Simulation summary

Formula	Space group	System	Theory	Remark	Result
low-cristobalite SiO$_{2}$ (101) facet terminated by single silanols at 4.9/nm²	-	N atom (in C6H19N3OTa; bonded to 2 C and Ta; N-C 1.45 to 1.46 Å, N-Ta 2.00 Å) of the adsorbed product of the step O-Ta(NMe2)4* + H2O → O-Ta(NMe2)3(OH)* + HNMe2 (earlier: Ta(NMe2)5 binds at O-H and loses NMe2 as HNMe2), θ = 0.61 nm⁻²	r²SCAN on r²SCAN+rVV10 geometries	the product may have lower forms	atoms-in-molecules (AIM) charge on N in the ground state -1.24 e; Bader charge on N in the core-hole state, including the charge of the hole -1.18 e; gain in QTAIM electron population of the adsorbate due to the core hole (exaggerates the charge transfer) 0.11
bare C54-TiSi2(001)	-	N atom (bonded to 2 H and C, and to Ti of the surface) of intact adsorbed aniline, coverage 0.64 per nm²	r²SCAN on r²SCAN+rVV10 geometries	the thin slab distorts; the surface is metastable, as it has a lower form; a bond of the surface opens	atoms-in-molecules (AIM) charge on N in the ground state -1.30 e; Bader charge on N in the core-hole state, including the charge of the hole -1.30 e; gain in QTAIM electron population of the adsorbate due to the core hole (exaggerates the charge transfer) 0.46
alpha-GaN	-	P$_\text{N}$–V$_\text{N}$, charge -1, atom: N with 4 Ga at 1.89 to 1.99 Å, 3.4 Å from the defect	r2SCAN meta-GGA	-	QTAIM atomic charge of N in the ground state -1.62 e; shift in the QTAIM atomic charge of N from its value in the defect-free crystal -0.01 e
a-HfO$_{2}$ (6.7 OH/nm²)	-	N atom (bonded to 2 C and Si) of intact adsorbed SiMe2(NMe2)2, θ = 0.84 nm⁻²	r²SCAN on r²SCAN+rVV10 geometries	one small patch, and a learned potential made the glass	atoms-in-molecules (AIM) charge on N in the ground state -1.57 e; Bader charge on N in the core-hole state, including the charge of the hole -1.34 e; gain in QTAIM electron population of the adsorbate due to the core hole (exaggerates the charge transfer) 0.08
(10$\bar{1}$0) surface of AlN with one NH$_{2}$ group bound to each outermost aluminum atom and one hydrogen atom to each outermost nitrogen atom	-	surface N atom (bonded to 2 H and Al, and to Hf of the adsorbate; donating 2 H bonds to N; level with the adsorbate-free surface's top heavy atom) beside the adsorbed product of the step N-H* + N-Hf(NH2)3* → (N)2Hf(NH2)2* + NH3 (earlier: HfCl4 binds at N-H and loses Cl as HCl, then NH3 replaces the grafted group's Cl with NH2, releasing HCl (three times)), θ = 1.08 nm⁻²	r²SCAN on r²SCAN+rVV10 geometries	the product may have lower forms	atoms-in-molecules (AIM) charge on N in the ground state -1.65 e; Bader charge on N in the core-hole state, including the charge of the hole -1.46 e
β-Si$_{3}$N$_{4}$ (0001) with surface densities of 6.0 nm⁻² for NH$_{2}$ and 6.0 nm⁻² for NH	-	surface N atom (bonded to H and Si, and to Hf of the adsorbate; accepting an H bond from N; 0.1 Å above the adsorbate-free surface's top heavy atom) beside the adsorbed product of the step N-Hf(NH2)(NEtMe)2* + NH3 → N-Hf(NH2)2(NEtMe)* + HNEtMe (earlier: Hf(NEtMe)4 binds at N-H and loses NEtMe as HNEtMe, then NH3 replaces the grafted group's NEtMe with NH2, releasing HNEtMe), θ = 0.67 nm⁻²	r²SCAN on r²SCAN+rVV10 geometries	the product may have lower forms	atoms-in-molecules (AIM) charge on N in the ground state -1.80 e; Bader charge on N in the core-hole state, including the charge of the hole -1.48 e
TiAl	P4/mmm	N migration by the interstitial mechanism, at the highest saddle for diffusion within the (001) plane, N next to 2 Al and 2 Ti	r2SCAN meta-GGA	run without spin, though r2SCAN would give the crystal moments	N Bader charge -2.20 e; nitrogen atomic volume V from Bader partitioning 13.5 Å^3
excess nitrogen atom in a-Ti$_{42}$Si$_{8}$N$_{50}$	-	in one cell, at the highest saddle of the easiest endless path, with nearby atoms N 1.39, Ti 2.02, Ti 2.02, Ti 2.13, Ti 2.17 Å away	r2SCAN meta-GGA	a learned potential made the glass	net Bader charge of the nitrogen atom -1.17 e; approximate volume change per added N atom 9.8 Å^3; largest single-atom displacement in the host matrix (species: N) 0.88 Å
bare Ru(0001)	-	N atom (bonded to H and 2 Si) of intact adsorbed SiMe3(NHSiMe3), coverage 0.99 per nm²	r²SCAN on r²SCAN+rVV10 geometries	at best metastable, as a reacted form is lower	atoms-in-molecules (AIM) charge on N in the ground state -1.97 e; Bader charge on N in the core-hole state, including the charge of the hole -1.60 e; gain in QTAIM electron population of the adsorbate due to the core hole (exaggerates the charge transfer) 0.40
amorphous Al2O3 between TiN(001) electrodes	-	N atom (bonded to 6 Ti at 2.11 to 2.13 Å; 4.2 Å into the electrode from the electrode's outer plane) in a stack	r2SCAN meta-GGA	one small model of the interface; the stack has a lower, rebuilt form	nitrogen net charge from Bader partitioning of the ground-state density -1.82 e
hexagonal La2O3	P-3m1	N on O's site next to a vacancy of O, charge +1, on the O site with 4 La at 2.37 to 2.45 Å and the O site with 6 La at 2.73 Å, atom: N with 6 La at 2.51 to 2.98 Å and 2 O at 3.16 Å, part of the defect	r2SCAN meta-GGA	-	QTAIM atomic charge of N in the ground state -1.81 e
hydroxylated monoclinic ZrO$_{2}$($\bar{1}$11) surface (4.5 bridging OH/nm²)	-	N atom (in C4H13N2OZr; bonded to 2 C and Zr, and to Zr of the surface) of the adsorbed product of the step O-Zr(NMe2)3* + H2O → O-Zr(NMe2)2(OH)* + HNMe2 (earlier: Zr(NMe2)4 binds at O-H and loses NMe2 as HNMe2), θ = 0.75 nm⁻²	r²SCAN on r²SCAN+rVV10 geometries	the product may have lower forms	atoms-in-molecules (AIM) charge on N in the ground state -1.31 e; Bader charge on N in the core-hole state, including the charge of the hole -1.22 e; gain in QTAIM electron population of the adsorbate due to the core hole (exaggerates the charge transfer) 0.22
bare NiSi(010), in the setting Pnma, whose b is the shortest axis	-	N atom (bonded to 2 C and Si) of intact adsorbed SiH2(NMe2)2, coverage 0.89 per nm²	r²SCAN on r²SCAN+rVV10 geometries	the thin slab distorts; the surface is metastable, as it has a lower form; the hole is probably overscreened in this small cell	Bader charge on N in the core-hole state, including the charge of the hole -1.34 e; gain in QTAIM electron population of the adsorbate due to the core hole (exaggerates the charge transfer) 0.58
excess nitrogen atom in a-Ta$_{2}$N	-	1.99, 2.13 and 2.17 Å from nearby tantalum atoms, at the highest TS of one cell's lowest-barrier percolating path	r2SCAN meta-GGA	a learned potential made the glass	net Bader charge of the nitrogen atom -1.48 e; approximate volume change per added N atom 6.1 Å^3; largest single-atom displacement in the host matrix (species: N) 0.52 Å
Mo(110) with half a monolayer of O adsorbed at three-fold hollows in a (2×1) pattern	-	N atom (bonded to H and 2 C, and to Mo of the surface; donating an H bond to O) of intact adsorbed HNMe2, θ = 0.89 nm⁻²	r²SCAN on r²SCAN+rVV10 geometries	-	atoms-in-molecules (AIM) charge on N in the ground state -1.17 e; Bader charge on N in the core-hole state, including the charge of the hole -1.21 e; gain in QTAIM electron population of the adsorbate due to the core hole (exaggerates the charge transfer) 0.33
gaseous bis(diethylamino)silane (SiH2(NEt2)2)	-	N atom (bonded to 2 C and Si; one of 2 alike), isolated molecule	r²SCAN on r²SCAN+rVV10 geometries	-	atoms-in-molecules (AIM) charge on N in the ground state -1.57 e; Bader charge on N in the core-hole state, including the charge of the hole -1.35 e
Si2N2O	Cmc21	Bi on Si's site, charge +1, atom: N with 2 Si at 1.73 Å and 1 Bi at 2.03 Å, 2.0 Å from the defect	r2SCAN meta-GGA	-	QTAIM atomic charge of N in the ground state -1.87 e; shift in the QTAIM atomic charge of N from its value in the defect-free crystal 0.44 e
Zr	P6$_{3}$/mmc	diffusion of interstitial nitrogen, at the highest-energy saddle point for 3D diffusion, N coordinated by 4 Zr	r2SCAN meta-GGA	-	N Bader charge -1.77 e; nitrogen atomic volume V from Bader partitioning 13.5 Å^3
adsorbate-free W (110) facet	-	N atom (in C5H15N2Si; bonded to 2 C and Si, and to W of the surface) of reacted SiMe2(NMe2)2 (split into C5H15N2Si (on W) and CH3 (on W)), θ = 0.88 nm⁻²	r²SCAN on r²SCAN+rVV10 geometries	other products may be lower	atoms-in-molecules (AIM) charge on N in the ground state -1.46 e; Bader charge on N in the core-hole state, including the charge of the hole -1.32 e; gain in QTAIM electron population of the adsorbate due to the core hole (exaggerates the charge transfer) 0.59
H:Si$_{0.5}$Ge$_{0.5}$(100)-(2×1) with both atoms of every dimer singly H-terminated	-	N atom (bonded to 3 C; one of 2 alike) of intact adsorbed 1,3-dimethylimidazol-2-ylidene, θ = 0.82 nm⁻²	r²SCAN on r²SCAN+rVV10 geometries	one random arrangement of the alloy; at best metastable, as a reacted form is lower; a bond of the surface opens; less sure, as electrons probably drifted into a level that the hole pulls down	Bader charge on N in the core-hole state, including the charge of the hole -1.21 e; gain in QTAIM electron population of the adsorbate due to the core hole (exaggerates the charge transfer) 0.39
clean TiN(100) surface	-	N atom (bonded to 2 C and Zr) of intact adsorbed Zr(NMe2)4, θ = 0.86 nm⁻²	r²SCAN on r²SCAN+rVV10 geometries	-	atoms-in-molecules (AIM) charge on N in the ground state -1.27 e
RuAl	Pm-3m	N trapped at a vacancy of Ru, N next to 2 Al and 3 Ru	r2SCAN meta-GGA	-	N Bader charge -1.67 e; nitrogen atomic volume V from Bader partitioning 11.2 Å^3
gaseous (tert-butylimido)tris(dimethylamido)tantalum (Ta(NtBu)(NMe2)3)	-	N atom (bonded to C and Ta), one molecule in free space	r²SCAN on r²SCAN+rVV10 geometries	-	atoms-in-molecules (AIM) charge on N in the ground state -1.30 e; Bader charge on N in the core-hole state, including the charge of the hole -1.15 e
(0001)-oriented α-Al$_{2}$O$_{3}$ with its surface hydroxylated to 15.3 bridging OH per nm²	-	N atom (in C4H12NSi; bonded to 2 C and Si; accepting an H bond from O) of the adsorbed product of the step O-H* + SiH2(NEt2)2 → O-SiH2(NEt2)* + HNEt2, θ = 0.73 nm⁻²	r²SCAN on r²SCAN+rVV10 geometries	the product may have lower forms	atoms-in-molecules (AIM) charge on N in the ground state -1.54 e; Bader charge on N in the core-hole state, including the charge of the hole -1.34 e; gain in QTAIM electron population of the adsorbate due to the core hole (exaggerates the charge transfer) 0.14